First-principles data

Calculations on the (0001) surface of BiPd2Te2 (space group P63/mmc) with DFT-r2SCAN yield a work function of 5.03 eV. Calculations on rhombohedral UN (space group R-3m) with DFT-r2SCAN yield a net magnetic moment μ of 0.00 μB/atom. With DFT-r2SCAN, we obtain for tetragonal Nb4SiB (space group P4/mcc) a shear modulus of 135 GPa and an E of 335 GPa. Calculations on Bi3TeSe3 (space group P21/m) with r²SCAN+rVV10 yield an elongation of the Wulff shape of 1.14, a flatness of the Wulff polyhedron of 2.138, an area fraction of the dominant facet family in the Wulff shape of 41 %, a surface energy weighted by Wulff facet area fractions of 0.21 J m⁻², an E_f of a 5 nm nanoparticle of -0.205 eV atom⁻¹ and an equilibrium crystal shape (ECS) sphericity Ψ of 0.81. With G0W0@r²SCAN, we obtain for tetragonal Na2Sm2Ti3O10 (space group I4/mmm) (remark: 4f levels left out) a smallest direct energy gap from single-shot GW with r²SCAN orbitals and eigenvalues of 4.53 eV and a difference between the direct and fundamental band gaps (G0W0 from r2SCAN) of 0.38 eV. Calculations on orthorhombic YMgCu10 (space group Pmmm) with DFT-r2SCAN yield a cell volume per atom of 14.1 Å³/atom. With DFT-r2SCAN, we obtain for Pd5InSe (space group P4/mmm) a bulk elastic modulus of 145 GPa. With r²SCAN+rVV10, we obtain for a (11-1)-oriented monoclinic ordered AgAlTe1.5S0.5 surface (space group C2) a surface energy per unit area of 0.46 J m⁻².